Relaxed structures from a DFT study of Sb substituting for Si at the metastable form of the coincidence interface of tetragonal MoSi2(110) with O-terminated α-quartz SiO2(0001)

They can include metastable forms and reference structures, such as a clean host or a free molecule. Learned potentials proposed many of the starting structures, and made any amorphous part.

A periodic cell (Mo47O84SbSi128), relaxed in r2SCAN with the first 48 atoms held:
260
Lattice="13.5521 0 0 6.7438 11.755 0 -0.3492 -0.0214 22.9423" pbc="T T T"
Si 16.511 5.204 0.283
Si 14.201 8.97 0.311
Si 11.928 5.315 0.405
Si 16.348 10.415 0.366
Si 7.39 2.471 0.475
Si 7.372 5.053 0.524
Si 7.349 10.39 0.49
Si 11.913 10.464 0.505
Si 9.685 6.475 0.552
Si 2.932 2.704 0.697
Mo 14.153 3.912 0.733
Mo 16.514 7.814 0.707
Mo 9.684 11.626 0.666
Mo 9.665 3.846 0.772
Si 14.214 6.468 0.814
Mo 7.365 7.794 0.77
Mo 11.899 7.837 0.845
Mo 18.674 11.575 0.752
Mo 14.141 11.664 0.805
Si 5.2 1.276 0.875
Si 9.543 1.252 0.949
Mo 5.162 3.832 0.851
Si 5.188 6.374 0.884
Si 9.77 9.127 0.893
Si 18.676 9.068 0.992
Si 13.552 1.611 1.136
Si 11.629 4.915 20.429
Si 16.412 6.561 20.674
Si 6.897 3.696 20.789
Si 12.889 10.057 20.752
Si 10.749 0.169 20.889
Si 2.037 1.526 20.91
O 11.441 3.391 20.943
Si 7.869 8.209 20.998
O 2.691 5.187 21.535
O 13.506 8.804 21.571
O 2.252 0.127 21.681
O 7.321 2.45 21.734
O 11.479 5.898 21.707
O 16.265 7.817 21.652
O 6.627 4.956 21.784
O 17.121 10.687 21.896
O 12.354 11.065 21.929
O 11.217 1.247 22.045
O 7.086 9.258 22.014
O 1.825 2.641 22.101
O 8.364 7.029 22.054
Si 11.406 2.902 22.54
Mo 1.793 1.882 2.913
Si 8.571 3.203 2.945
Si 10.801 4.499 2.89
Si 15.303 4.524 2.928
Si 15.344 7.141 2.947
Si 13.054 8.449 2.945
Si 8.545 11.033 2.918
Si 13.063 11.016 2.931
Si 17.542 11.031 2.918
Si 8.528 0.55 3.037
Si 4.024 0.56 2.971
Mo 6.285 1.887 3.039
Mo 10.828 1.871 3.016
Si 4.042 3.225 2.993
Si 13.041 3.301 2.96
Si 6.298 4.478 2.957
Mo 4.029 5.827 3.037
Mo 8.551 5.822 2.966
Mo 13.065 5.837 2.99
Si 6.306 7.111 3.003
Si 10.813 7.126 2.974
Si 8.51 8.407 2.963
Si 17.527 8.416 3.042
Mo 6.291 9.725 3.037
Mo 10.783 9.742 3.046
Mo 15.319 9.725 3.035
Si 13.066 0.469 3.096
Si 5.182 1.245 5.214
Si 0.663 1.258 5.243
Si 9.712 1.26 5.234
Si 2.888 2.546 5.219
Mo 14.198 3.842 5.219
Mo 9.69 3.859 5.248
Si 2.893 5.165 5.246
Si 7.442 5.163 5.22
Si 11.932 5.164 5.243
Si 5.144 6.458 5.23
Si 9.662 6.45 5.223
Si 14.164 6.462 5.235
Mo 11.926 7.771 5.244
Si 5.157 9.078 5.244
Si 9.674 9.079 5.226
Si 14.192 9.09 5.218
Si 16.42 10.377 5.233
Mo 9.643 11.708 5.229
Si 7.432 2.553 5.254
Si 11.938 2.562 5.263
Mo 5.163 3.855 5.25
Mo 7.415 7.762 5.252
Mo 16.44 7.776 5.265
Si 7.408 10.366 5.258
Si 11.924 10.378 5.253
Mo 14.177 11.692 5.262
Mo 18.694 11.69 5.26
Si 4.026 0.583 7.449
Si 8.56 0.617 7.483
Si 13.044 0.603 7.504
Mo 1.771 1.899 7.48
Mo 6.301 1.9 7.495
Mo 10.8 1.904 7.487
Si 4.041 3.218 7.483
Si 8.584 3.218 7.55
Si 6.287 4.503 7.5
Si 15.317 4.5 7.538
Mo 4.03 5.823 7.483
Mo 8.548 5.809 7.518
Mo 13.097 5.82 7.469
Si 6.288 7.112 7.513
Si 10.842 7.095 7.498
Si 15.32 7.14 7.457
Si 8.542 8.408 7.502
Si 17.576 8.429 7.508
Si 13.082 8.453 7.52
Mo 6.274 9.702 7.473
Mo 10.783 9.735 7.475
Si 8.512 11.026 7.502
Si 13.038 11.046 7.517
Si 17.566 11.049 7.494
Si 13.048 3.219 7.613
Si 10.826 4.483 7.643
Mo 15.285 9.744 7.551
Mo 5.141 3.856 9.635
Si 14.228 6.516 9.632
Si 0.638 1.253 9.699
Si 5.098 1.268 9.657
Si 9.755 1.307 9.748
Si 2.926 2.474 9.683
Si 7.424 5.132 9.745
Si 9.691 6.489 9.698
Mo 7.429 7.727 9.722
Mo 12.015 7.857 9.693
Mo 16.409 7.863 9.721
Si 9.697 9.056 9.742
Si 7.336 10.321 9.749
Si 16.392 10.493 9.7
Mo 9.581 11.664 9.672
Mo 14.104 11.724 9.733
Mo 18.701 11.725 9.664
Si 7.364 2.589 9.77
Mo 14.336 3.833 9.823
Si 2.968 5.242 9.765
Si 5.12 6.452 9.752
Si 5.195 9.122 9.782
Si 11.848 10.41 9.755
Mo 9.648 3.846 9.862
Mo 14.186 9.144 10.419
Mo 12.047 2.211 10.811
Sb 12.006 5.073 10.856
Si 6.689 0.582 11.944
Si 15.524 3.931 11.934
Si 16.621 8.703 11.947
Si 8.907 11.27 11.924
O 9.474 3.698 11.979
Si 7.438 6.815 11.966
Si 12.294 7.489 12.081
O 3.388 3.195 12.407
O 5.327 1.299 12.523
O 12.491 1.829 12.638
O 15.43 9.633 12.666
O 6.021 6.755 12.825
O 9.58 10.07 12.772
O 7.568 11.646 12.79
O 8.443 5.943 12.908
O 13.64 7.11 12.938
O 17.887 8.861 12.963
O 15.185 4.894 13.198
O 11.176 7.926 13.179
O 7.535 0.224 13.291
Si 9.112 4.487 13.308
Si 4.377 2.32 13.372
Si 13.348 0.855 13.608
Si 5.348 7.873 13.78
Si 10.375 9.171 13.832
Si 14.26 6 13.946
Si 15.101 10.71 13.879
O 5.366 3.303 14.172
O 8.026 3.631 14.196
O 3.404 1.456 14.337
O 10.406 4.796 14.264
O 6.567 8.75 14.39
O 11.462 10.15 14.523
O 16.459 11.23 14.544
O 19.063 11.737 14.504
O 14.306 1.735 14.585
O 13.046 5.239 14.673
O 9.27 8.546 14.813
O 15.265 6.832 14.895
O 4.422 7.144 14.877
O 14.12 9.971 14.92
Si 6.701 3.447 15.094
Si 11.582 5.011 15.347
Si 2.166 1.68 15.376
Si 17.756 11.599 15.444
Si 7.789 8.578 15.451
Si 12.656 10.087 15.616
Si 16.632 6.937 15.756
O 6.809 2.13 16.038
O 6.473 4.76 15.996
O 2.346 3.108 16.085
O 10.732 1.229 16.231
O 11.266 6.333 16.236
O 7.577 7.176 16.18
O 11.729 3.696 16.283
O 2.211 0.45 16.419
O 3.289 5.558 16.543
O 12.429 8.757 16.473
O 7.739 9.826 16.454
O 17.99 10.385 16.489
O 12.587 11.437 16.486
O 16.455 8.216 16.724
Si 7.134 5.856 16.969
Si 6.425 1.032 17.163
Si 11.179 2.468 17.178
Si 2.591 4.258 17.188
Si 11.856 7.456 17.237
Si 8.379 11.004 17.34
Si 17.238 9.386 17.525
O 8.485 5.243 17.604
O 14.708 4.693 17.792
O 7.798 0.649 17.942
O 9.888 3.003 18.003
O 5.987 6.271 18.02
O 13.136 6.865 18.017
O 5.263 1.592 18.143
O 12.353 1.941 18.175
O 10.637 7.962 18.183
O 9.597 10.426 18.239
O 7.152 11.554 18.217
O 3.617 3.698 18.282
O 16.139 10.249 18.347
O 4.813 8.681 18.453
Si 9.247 4.328 18.689
Si 14.071 5.803 18.792
Si 15.224 11.409 19.019
Si 13.134 0.859 19.098
Si 4.443 2.602 19.116
Si 5.442 7.329 19.11
Si 10.25 9.228 19.12
O 10.466 5.194 19.329
O 15.283 6.586 19.502
O 8.135 3.934 19.784
O 13.112 5.026 19.82
O 11.618 9.704 19.821
O 12.042 -0.015 19.94
O 14.027 10.746 19.855
O 9.46 0.526 19.989
O 0.665 1.598 20.044
O 3.358 1.806 20.013
O 5.524 3.384 20.012
O 4.326 6.584 19.979
O 6.754 7.719 19.972
O 9.15 8.785 20.227

A periodic cell (Mo47O84SbSi128), relaxed in r2SCAN with the first 48 atoms held:
260
Lattice="13.5521 0 0 6.7438 11.755 0 -0.3492 -0.0214 22.9423" pbc="T T T"
Si 16.511 5.204 0.283
Si 14.201 8.97 0.311
Si 11.928 5.315 0.405
Si 16.348 10.415 0.366
Si 7.39 2.471 0.475
Si 7.372 5.053 0.524
Si 7.349 10.39 0.49
Si 11.913 10.464 0.505
Si 9.685 6.475 0.552
Si 2.932 2.704 0.697
Mo 14.153 3.912 0.733
Mo 16.514 7.814 0.707
Mo 9.684 11.626 0.666
Mo 9.665 3.846 0.772
Si 14.214 6.468 0.814
Mo 7.365 7.794 0.77
Mo 11.899 7.837 0.845
Mo 18.674 11.575 0.752
Mo 14.141 11.664 0.805
Si 5.2 1.276 0.875
Si 9.543 1.252 0.949
Mo 5.162 3.832 0.851
Si 5.188 6.374 0.884
Si 9.77 9.127 0.893
Si 18.676 9.068 0.992
Si 13.552 1.611 1.136
Si 11.629 4.915 20.429
Si 16.412 6.561 20.674
Si 6.897 3.696 20.789
Si 12.889 10.057 20.752
Si 10.749 0.169 20.889
Si 2.037 1.526 20.91
O 11.441 3.391 20.943
Si 7.869 8.209 20.998
O 2.691 5.187 21.535
O 13.506 8.804 21.571
O 2.252 0.127 21.681
O 7.321 2.45 21.734
O 11.479 5.898 21.707
O 16.265 7.817 21.652
O 6.627 4.956 21.784
O 17.121 10.687 21.896
O 12.354 11.065 21.929
O 11.217 1.247 22.045
O 7.086 9.258 22.014
O 1.825 2.641 22.101
O 8.364 7.029 22.054
Si 11.406 2.902 22.54
Mo 1.792 1.88 2.914
Si 8.567 3.201 2.946
Si 10.797 4.497 2.889
Si 15.301 4.525 2.926
Si 15.344 7.143 2.948
Si 13.053 8.45 2.944
Si 8.542 11.033 2.917
Si 13.062 11.017 2.934
Si 17.539 11.031 2.919
Si 4.023 0.559 2.975
Si 8.527 0.55 3.042
Mo 6.283 1.884 3.046
Mo 10.824 1.869 3.023
Si 4.041 3.224 2.995
Si 13.039 3.302 2.958
Si 6.295 4.477 2.96
Mo 4.026 5.828 3.04
Mo 8.549 5.821 2.969
Mo 13.065 5.837 2.991
Si 6.303 7.111 3.004
Si 10.813 7.127 2.97
Si 8.506 8.405 2.961
Si 17.525 8.417 3.046
Mo 6.287 9.725 3.043
Mo 10.78 9.741 3.047
Mo 15.316 9.727 3.044
Si 13.06 0.469 3.098
Si 5.18 1.25 5.242
Si 0.659 1.257 5.241
Si 9.702 1.256 5.25
Si 2.882 2.545 5.219
Mo 14.191 3.845 5.223
Si 7.432 5.16 5.228
Si 11.932 5.165 5.24
Si 9.654 6.447 5.203
Si 5.139 6.457 5.235
Si 14.168 6.465 5.214
Mo 11.926 7.766 5.248
Si 9.668 9.078 5.221
Si 14.191 9.09 5.227
Si 16.419 10.379 5.244
Mo 9.637 11.705 5.231
Si 7.426 2.55 5.258
Si 11.928 2.555 5.252
Mo 5.157 3.861 5.252
Mo 9.682 3.852 5.256
Si 2.891 5.164 5.253
Mo 7.409 7.762 5.257
Mo 16.434 7.776 5.277
Si 5.154 9.079 5.25
Si 7.404 10.366 5.261
Si 11.919 10.377 5.252
Mo 14.179 11.686 5.276
Mo 18.687 11.691 5.273
Si 4.015 0.579 7.444
Si 8.532 0.634 7.533
Si 13.041 0.595 7.515
Mo 1.751 1.906 7.487
Mo 6.264 1.876 7.471
Mo 10.805 1.915 7.515
Si 4.036 3.219 7.49
Si 6.281 4.47 7.527
Si 15.315 4.499 7.538
Mo 4.013 5.832 7.493
Mo 8.552 5.808 7.512
Mo 13.065 5.804 7.508
Si 6.285 7.112 7.514
Si 10.806 7.115 7.463
Si 15.308 7.138 7.489
Si 8.531 8.414 7.503
Si 13.076 8.441 7.518
Si 17.574 8.433 7.52
Mo 6.27 9.714 7.486
Mo 10.774 9.716 7.478
Si 8.511 11.031 7.501
Si 13.029 11.04 7.516
Si 17.565 11.062 7.522
Si 8.566 3.209 7.582
Si 13.052 3.202 7.56
Si 10.809 4.484 7.575
Mo 15.282 9.724 7.565
Si 5.1 1.236 9.641
Si 0.593 1.27 9.711
Si 2.925 2.466 9.664
Mo 5.111 3.89 9.655
Si 7.422 5.219 9.698
Si 9.714 6.464 9.714
Si 14.221 6.495 9.706
Mo 7.448 7.747 9.726
Mo 11.996 7.793 9.708
Mo 16.43 7.836 9.731
Si 7.342 10.342 9.749
Si 11.825 10.384 9.742
Si 16.412 10.461 9.713
Mo 14.084 11.635 9.729
Mo 9.571 11.669 9.672
Mo 18.7 11.738 9.688
Si 9.773 1.275 9.766
Mo 14.291 3.837 9.824
Mo 9.762 3.874 9.841
Si 12.048 5.105 9.801
Si 2.951 5.23 9.763
Si 5.112 6.478 9.762
Si 9.704 9.048 9.756
Si 5.205 9.127 9.787
Mo 14.169 9.174 10.417
Mo 11.962 2.489 10.804
Sb 7.376 2.793 10.816
Si 15.54 3.86 11.929
Si 8.884 11.309 11.925
Si 6.636 0.477 11.986
O 10.1 3.778 12.007
Si 7.553 6.79 11.955
Si 12.297 7.556 12.045
Si 16.64 8.631 11.969
O 3.43 3.142 12.385
O 5.223 1.079 12.596
O 12.454 1.912 12.607
O 15.469 9.562 12.71
O 7.524 11.713 12.742
O 8.611 5.858 12.782
O 9.558 10.152 12.832
O 6.183 6.721 12.884
O 13.521 6.863 12.86
O 17.948 8.785 12.933
O 15.221 4.806 13.212
O 11.258 8.052 13.184
O 7.557 0.16 13.294
Si 9.376 4.477 13.269
Si 4.417 2.267 13.373
Si 13.313 0.935 13.567
Si 5.417 7.833 13.781
Si 14.294 5.926 13.93
Si 10.37 9.225 13.855
Si 15.108 10.652 13.904
O 5.531 3.223 14.056
O 8.214 3.6 14.076
O 10.532 4.877 14.336
O 3.42 1.532 14.414
O 6.573 8.763 14.426
O 12.292 0.038 14.459
O 14.3 1.77 14.561
O 11.402 10.194 14.626
O 16.449 11.187 14.594
O 15.327 6.873 14.746
O 13.18 5.198 14.825
O 9.268 8.482 14.758
O 4.479 7.088 14.857
O 14.086 9.922 14.913
Si 6.861 3.458 14.981
Si 2.14 1.752 15.393
Si 11.685 5.042 15.443
Si 17.764 11.624 15.441
Si 7.818 8.602 15.458
Si 16.648 6.969 15.69
Si 12.653 10.137 15.651
O 6.612 4.822 15.822
O 6.946 2.211 16.027
O 2.29 3.193 16.076
O 10.73 1.265 16.209
O 11.356 6.396 16.268
O 7.602 7.251 16.275
O 11.748 3.731 16.384
O 7.834 9.903 16.385
O 12.646 11.539 16.431
O 2.183 0.56 16.481
O 18.047 10.439 16.513
O 3.236 5.626 16.552
O 16.471 8.291 16.602
O 12.438 8.86 16.589
Si 7.168 5.855 16.934
Si 6.481 1.117 17.136
Si 11.179 2.463 17.207
Si 2.557 4.316 17.196
Si 11.871 7.526 17.296
Si 8.401 11.055 17.345
Si 17.26 9.401 17.487
O 8.502 5.213 17.579
O 14.673 4.74 17.799
O 7.811 0.677 17.959
O 9.885 2.976 18.038
O 5.999 6.2 18
O 5.288 1.687 18.08
O 13.128 6.943 18.111
O 12.349 1.902 18.186
O 10.601 7.986 18.196
O 7.146 11.513 18.235
O 3.591 3.741 18.28
O 16.151 10.25 18.321
O 9.615 10.474 18.25
O 4.814 8.624 18.389
Si 9.25 4.32 18.691
Si 14.059 5.838 18.821
Si 15.23 11.403 19.01
Si 13.136 0.83 19.109
Si 4.435 2.636 19.095
Si 5.455 7.288 19.079
Si 10.238 9.26 19.131
O 10.47 5.192 19.323
O 15.29 6.604 19.508
O 8.132 3.945 19.785
O 13.118 5.03 19.839
O 11.615 9.711 19.827
O 14.032 10.732 19.843
O 9.464 0.516 19.985
O 0.663 1.585 20.046
O 3.353 1.817 19.989
O 5.516 3.393 20.016
O 4.329 6.578 19.97
O 6.763 7.706 19.951
O 18.791 11.716 19.956
O 9.137 8.819 20.236

A slab (Mo47O84SbSi128, net moment 3.6 μB), relaxed in r2SCAN with the first 48 atoms held:
260
Lattice="13.5521 0 0 6.7438 11.755 0 0 0 35.91" pbc="T T F"
Si 11.629 4.915 14.984
Si 16.412 6.561 15.229
Si 6.897 3.696 15.343
Si 12.889 10.057 15.307
Si 10.749 0.169 15.443
Si 2.037 1.526 15.464
O 11.441 3.391 15.498
Si 7.869 8.209 15.552
O 16.243 5.187 16.089
O 13.506 8.804 16.125
O 2.252 0.127 16.235
O 16.265 7.817 16.206
O 7.321 2.45 16.288
O 6.627 4.956 16.338
O 11.479 5.898 16.261
O 17.121 10.687 16.451
O 12.354 11.065 16.483
O 11.217 1.247 16.599
O 8.364 7.029 16.608
O 7.086 9.258 16.568
O 1.825 2.641 16.655
Si 11.406 2.902 17.094
Si 16.162 5.183 17.779
Si 13.852 8.949 17.808
Si 11.579 5.293 17.901
Si 15.999 10.393 17.863
Si 7.041 2.45 17.971
Si 7.023 5.032 18.02
Si 9.335 6.453 18.048
Si 6.999 10.368 17.986
Si 11.564 10.442 18.001
Si 2.583 2.683 18.193
Mo 13.804 3.891 18.23
Mo 16.165 7.792 18.203
Mo 9.335 11.605 18.162
Mo 18.325 11.553 18.248
Mo 4.813 3.811 18.348
Mo 9.316 3.824 18.268
Si 13.864 6.447 18.31
Mo 7.016 7.773 18.266
Mo 11.55 7.816 18.341
Mo 13.792 11.643 18.301
Si 9.194 1.23 18.445
Si 4.851 1.255 18.372
Si 4.839 6.353 18.38
Si 9.421 9.106 18.389
Si 18.327 9.046 18.489
Si 13.203 1.589 18.633
O 3.879 2.505 6.499
O 10.236 9.238 6.722
O 4.844 1.269 6.783
O 8.736 5.083 6.783
O 5.329 7.553 6.796
O 12.909 1.065 6.859
O 15.031 11.205 6.994
O 15.058 5.229 7.104
O 7.735 10.997 7.831
Si 4.482 2.304 7.988
O 8.23 6.041 7.981
O 17.542 9.39 7.969
Si 13.52 0.511 8.24
Si 9.96 9.832 8.201
O 15.643 4.261 8.252
Si 9.052 4.679 8.317
Si 5.044 8.122 8.28
O 9.097 11.272 8.27
O 16.186 9.049 8.382
Si 15.354 10.523 8.403
O 5.634 3.257 8.569
Si 14.589 5.441 8.642
O 10.537 4.722 8.889
O 6.377 8.696 8.983
O 9.104 8.715 9.006
O 11.325 10.264 8.961
O 12.277 0.007 9.149
O 14.402 1.548 9.117
O 8.248 3.499 9.057
O 13.102 5.116 9.102
O 3.6 1.773 9.21
O 14.003 10.099 9.202
O 4.312 7.109 9.308
O 16.296 11.525 9.265
O 15.155 6.666 9.515
Si 6.761 3.431 9.706
Si 7.73 8.614 9.85
Si 11.732 4.973 9.938
Si 2.19 1.686 9.991
Si 12.584 10.152 9.962
Si 17.696 11.651 10.051
Si 16.591 6.887 10.26
O 6.504 4.808 10.511
O 7.721 7.204 10.64
O 6.719 2.17 10.706
O 2.066 3.099 10.77
O 11.42 6.328 10.763
O 12.419 8.805 10.84
O 10.794 1.249 10.925
O 11.86 3.713 10.942
O 7.771 9.834 10.923
O 17.889 10.365 11.033
O 12.562 11.432 10.962
O 2.283 0.478 11.074
O 3.319 5.497 11.051
O 16.436 8.123 11.303
Si 7.166 5.937 11.452
Si 6.375 0.978 11.725
Si 11.921 7.545 11.7
Si 11.227 2.506 11.811
Si 2.563 4.262 11.754
Si 8.367 10.994 11.862
Si 17.18 9.345 12.06
O 8.472 5.298 12.174
O 14.734 4.814 12.391
O 7.762 0.604 12.496
O 6.014 6.389 12.493
O 9.907 3.071 12.574
O 13.176 7.022 12.58
O 10.684 8.015 12.655
O 7.104 11.534 12.725
O 5.236 1.49 12.769
O 3.618 3.657 12.812
O 9.53 10.407 12.838
O 12.353 1.989 12.863
O 16.08 10.187 12.913
O 18.323 8.711 13.034
Si 9.235 4.38 13.247
Si 14.056 5.913 13.349
Si 5.429 7.358 13.64
Si 15.216 11.385 13.56
Si 13.136 0.826 13.657
Si 4.445 2.578 13.665
Si 10.252 9.216 13.651
O 10.439 5.234 13.93
O 15.244 6.667 14.124
O 13.086 5.095 14.349
O 8.138 3.957 14.356
O 11.607 9.699 14.395
O 9.471 0.506 14.526
O 4.319 6.571 14.508
O 14.038 10.762 14.459
O 18.806 11.71 14.535
O 14.227 1.551 14.611
O 3.371 1.828 14.618
O 5.531 3.379 14.558
O 6.722 7.722 14.56
O 9.173 8.722 14.779
Mo 1.443 1.856 20.424
Si 8.218 3.175 20.434
Si 10.45 4.474 20.378
Si 14.953 4.501 20.421
Si 14.995 7.119 20.444
Si 12.707 8.432 20.437
Si 8.195 11.011 20.418
Si 12.713 10.994 20.431
Si 17.192 11.009 20.417
Si 3.675 0.537 20.474
Si 8.175 0.526 20.536
Mo 10.477 1.846 20.519
Mo 5.933 1.86 20.547
Si 3.692 3.2 20.492
Si 12.69 3.278 20.451
Si 5.946 4.451 20.456
Mo 3.68 5.802 20.535
Mo 8.198 5.799 20.47
Mo 12.716 5.816 20.491
Si 5.955 7.088 20.5
Si 10.465 7.106 20.464
Si 8.158 8.385 20.459
Si 17.176 8.395 20.544
Mo 5.942 9.704 20.54
Mo 14.969 9.705 20.539
Si 12.713 0.451 20.599
Mo 10.431 9.722 20.553
Si 4.828 1.217 22.73
Si 9.359 1.225 22.717
Si 13.863 1.234 22.742
Si 2.541 2.523 22.72
Mo 9.337 3.822 22.744
Mo 13.844 3.822 22.726
Si 7.08 5.136 22.716
Si 11.588 5.147 22.727
Si 16.098 5.14 22.744
Si 4.793 6.43 22.729
Si 9.305 6.426 22.695
Si 13.825 6.451 22.713
Mo 11.579 7.754 22.742
Si 9.319 9.057 22.727
Si 13.846 9.066 22.726
Si 18.362 9.055 22.739
Si 16.079 10.352 22.739
Si 7.072 2.518 22.762
Si 11.583 2.527 22.768
Mo 4.811 3.822 22.757
Mo 7.058 7.742 22.76
Mo 16.095 7.743 22.767
Si 7.059 10.345 22.762
Si 11.58 10.361 22.763
Mo 9.292 11.684 22.754
Mo 13.827 11.672 22.785
Mo 18.343 11.668 22.773
Si 10.453 7.111 24.927
Si 3.672 0.539 24.982
Si 12.702 0.544 25.028
Si 8.212 0.579 25.031
Mo 1.425 1.877 24.991
Mo 5.937 1.867 25.03
Si 3.684 3.183 25.032
Si 8.218 3.19 25.001
Si 5.909 4.462 25.003
Si 10.456 4.497 25.022
Si 14.961 4.498 25.005
Mo 3.668 5.788 24.979
Mo 8.191 5.787 24.991
Mo 12.705 5.811 24.985
Si 5.943 7.077 25.019
Si 14.972 7.136 25.017
Si 8.18 8.37 25.02
Si 12.732 8.429 25.043
Si 17.235 8.41 24.984
Mo 5.932 9.691 24.99
Mo 10.428 9.702 24.981
Mo 14.974 9.715 25.003
Si 8.171 11.002 25.022
Si 17.219 11.01 25.045
Mo 10.479 1.883 25.058
Si 12.701 3.203 25.075
Si 12.713 10.997 25.064
Si 13.791 1.397 27.145
Si 2.592 2.332 27.22
Si 7.101 2.558 27.244
Mo 4.768 3.783 27.238
Mo 9.356 3.867 27.201
Mo 13.888 3.911 27.211
Si 7.004 5.029 27.212
Si 4.78 6.418 27.246
Si 9.413 6.453 27.183
Mo 7.081 7.618 27.232
Mo 11.58 7.78 27.187
Mo 16.137 7.804 27.183
Si 7.041 10.114 27.237
Mo 9.215 11.597 27.205
Mo 13.81 11.678 27.231
Mo 18.369 11.665 27.238
Si 4.749 1.099 27.26
Si 11.646 5.168 27.324
Si 16.142 5.303 27.254
Si 13.9 6.47 27.285
Si 9.351 9.02 27.265
Si 18.394 8.993 27.261
Si 11.478 10.35 27.302
Si 16.065 10.406 27.272
Si 9.362 1.225 27.422
Mo 11.541 2.557 27.517
Mo 13.803 9.13 27.601
Si 7.081 11.714 28.926
Si 2.487 3.779 28.965
Si 8.148 5.891 29.042
Si 12.743 7.274 29.327
Sb 5.879 1.899 29.404
Si 14.978 7.756 29.384
